Crystal  Space group  System  Functional  Result
CaAcRu2Ge2  Pmma  NM calculation  r²SCAN  volume 22.5 Å³ per atom
Zr3Au2N2  R-3m  (10-17) surface plane  r²SCAN  surface energy 1.25 J/m²
Zr3TiTe2  P4mm  -  optB86b-vdW  calculated band gap 0.00 eV
RbSbO2  C2/c  -  r²SCAN  bulk modulus 27 GPa
TiSn3Ge4O12  P-1  -  r²SCAN  bulk modulus 36 GPa
LaOs2Ge2  I4/mmm  (001) surface plane  r²SCAN  surface energy 1.17 J/m²
nickel chromite (NiCr2O4)  Imma  -  r2SCAN+U  shear modulus 65 GPa; Young's modulus 175 GPa
Ti13Si4B22  Pmmm  -  GGA-PBEsol  density 4.51 g/cm³; energy above competing phases 34 meV/atom; states at Fermi level 0.17 per eV per atom
Gd3CuO6  P-1  -  HSE  volume 13.4 Å³ per atom
MgGeS2  R-3m  -  DD-RSH-CAM with spin-orbit coupling  calculated band gap 1.58 eV
K4Ba4Bi4HfSn3O24  I4mm  -  r²SCAN  bulk modulus 135 GPa
FeCo2Ga4  I4/mmm  (112) surface plane  r²SCAN  surface energy 1.50 J/m²